Calculated properties

When a (0001)-oriented surface of NbGe2 [P6222] (4.5-Å-thick slab) is calculated with GGA-PBE, the surface energy per unit area is 1.58 J/m^2.

We ran GGA-PBEsol on the (110) surface of thortveitite (Sc2Si2O7) [C2/m] (10.3 Å film) (remark: doubtful: it includes the strain energy of another functional's geometry) and found that its surface energy per unit area is 1.09 J/m^2.

When a (11-20)-oriented surface of NiPt [R-3m] (5.4-Å-thick slab) is calculated with SevenNet-0 (machine-learned potential), the surface energy per unit area is 2.07 J/m^2.

We ran PET-MAD-S 1.6 (machine-learned potential) on the (100) surface of GaAl2Sb2As [Imm2] (10.7 Å film) and found that its surface energy per unit area is 0.64 J/m^2.